First-principles data

r2SCAN+rVV10 gives a surface O atom (bonded to 3 Hf; 3.2 Å below the adsorbate-free surface's top heavy atom) beside intact adsorbed SiH(NMe2)3 on F-terminated m-HfO₂(-111) (18.3 F nm⁻²) (surface concentration Γ = 0.76 nm⁻²) (remark: the surface is metastable, as it has a lower form; a bond of the surface opens) a d_min(O–Hf) of 2.02 Å and a d_max(O–Hf) of 2.11 Å.